Computed values

## tungsten manganese silicide (WMn2Si) [#225], (110)-oriented surface, thickness t = 8.1 Å
DFT-PBEsol results
electron work function: 4.8 eV

## Zr-Pd-In compound ZrPd2In, (110) thin film, about 9 Å thick, with magnesium in place of the outermost indium
DFT-r2SCAN results
electron work function: 3.8 eV